Q: What does r2SCAN+rVV10 give for PaAs2(001)/AlInP2(001) [zincblende (100)]?
A: The minimum distance across the interface d_min is 2.82 Å and the interface dipole is 0.243 eV.

Task: estimate the r2SCAN+rVV10 result for Ca(110)/AlP(110).
Answer: minimum distance across the interface d_min 2.80 Å and interface dipole -1.50 eV

Q: What does r2SCAN+rVV10 give for Cmcm YSi(010) on P-43n Ag3PO4(110)?
A: The minimum distance across the interface d_min is 2.20 Å and the interface dipole is -2.50 eV.

Task: estimate the r2SCAN+rVV10 result for bcc W(110)/LiTa3O8(110).
Answer: minimum distance across the interface d_min 2.06 Å and interface dipole -0.640 eV

Q: What does r2SCAN+rVV10 give for Ta4AlC3(0001)/rhombohedral Ga2O3(0001)?
A: The minimum distance across the interface d_min is 1.80 Å and the interface dipole is 0.727 eV.

Task: estimate the r2SCAN+rVV10 result for Pd3Sn(100)/tetragonal BaTiO3(100).
Answer: minimum distance across the interface d_min 2.20 Å and interface dipole 0.252 eV

Q: What does r2SCAN+rVV10 give for InGaP2(100) [zincblende (110)]/Si(100)?
A: The minimum distance across the interface d_min is 2.21 Å.

Task: estimate the r2SCAN+rVV10 result for MnPt(001)/Cu3NbS4(100).
Answer: minimum distance across the interface d_min 2.48 Å and interface dipole -0.211 eV